Ta$_3$InC$_2$ (No. 194); r²SCAN+rVV10; atomic volume 14 A^3/atom
Ca(BF$_4$)$_2$ (No. 62); DFT (r2SCAN); density 2.56 g/cc; energy relative to competing phases 11 meV per atom; cohesive energy 5.40 eV atom⁻¹